Compound  System  Functional  Remark  E_m (hop into adjacent Hf vacancy) [eV]
P on Hf's site in amorphous Hf41Si11N48  mean over sites  RPBE on r2SCAN geometries  not checked against measurements; a learned potential made the glass; other atoms move most in some hops; sites were chosen for an easy hop of the host's atom  1.42